{"formula": "Ce2FeGe4", "sg": "Amm2", "case": "+1% uniaxial strain along [100]", "xc": "r2SCAN", "magnetic moment [μB per atom]": 0.29}
{"formula": "Na2LiWO3Br3", "sg": "R3", "xc": "LDA", "calculated bandgap energy [eV]": 2.61}
{"formula": "niobium diboride", "sg": "P6/mmm", "case": "on the lattice of CrB2", "xc": "PBEsol", "D(E) averaged from about 0.2 eV below to about 0.2 eV above E_F [states/eV per atom]": 0.214, "avg. Fermi velocity v_F [10⁵ m/s]": 11.15}
{"formula": "Co3RuNi4Si4", "sg": "P-1", "case": "+2% biaxial strain in the (100) plane, other dimensions held", "xc": "r2SCAN", "mean nearest-neighbor separation [angstrom]": 2.306, "d_min(Si–first shell) [angstrom]": 2.261, "longest Si bond length in the first coordination shell [angstrom]": 2.906}
{"formula": "COTe", "sg": "R3m", "case": "at 2 GPa", "xc": "r2SCAN+D3(BJ)", "volume per atom [Å³ per atom]": 22.8}
{"formula": "LiAlSiGeO6", "sg": "P2", "case": "+1% biaxial strain in the (010) plane, other dimensions held", "xc": "rigid-ion Morse (force field)", "energy relative to the unstrained structure [meV/atom]": 2.305, "⟨σ_∥⟩ (tension positive) [GPa]": 2.601}
{"formula": "Ga2BN3", "sg": "Imm2", "case": "at 10 GPa", "xc": "GAM", "remark": "without LO-TO splitting", "highest optical phonon frequency at Γ [cm^-1]": 907}
{"formula": "WPtSe2Te2", "sg": "P-3m1", "xc": "rVV10", "volume per atom [Å³ per atom]": 24.7}
{"formula": "Hf3TeS5", "sg": "P31m", "xc": "r2SCAN+D3(BJ)", "electron band mass [m_0]": 0.59}
{"formula": "BaSrSn4", "sg": "P2/m", "xc": "PBEsol", "volume per atom [Å³ per atom]": 33.1}
{"formula": "Co3Ni5", "sg": "I-4m2", "xc": "PBEsol", "transverse sound velocity v_t of the polycrystalline aggregate [km/s]": 3.527, "Θ_D (elastic) [K]": 536.4}
{"formula": "Hf2Fe2Ir4CoNi3Ga4", "sg": "Fmm2", "xc": "PBEsol+DMFT", "largest screened d-shell local moment in the paramagnetic phase [μB]": 2.360, "largest equal-time local magnetic moment of any d shell [μB]": 2.613}
{"formula": "Zn2CoSn", "sg": "P6_3/mmc", "xc": "MS-PBEl", "remark": "doubtful: it includes the strain energy of another functional's geometry", "formation energy [eV/atom]": 0.02}
{"formula": "Rb3CoH6", "sg": "Fm-3m", "case": "+2.4% biaxial strain in the (111) plane", "xc": "TASK", "calculated bandgap energy [eV]": 2.92}
{"formula": "TiTa3B4", "sg": "Pmm2", "xc": "PET-OMat-S (machine-learned potential)", "volume per atom [Å³ per atom]": 11.2}
{"formula": "boron sulfide", "sg": "P3_121", "xc": "PBEsol", "hole effective mass m_h* harmonically averaged over directions [m_0]": 2.171, "Hill shear modulus [GPa]": 23.59, "E_VRH [GPa]": 55.91, "second-order elastic constant C11 [GPa]": 69.64, "second-order elastic constant C12 [GPa]": 20.23}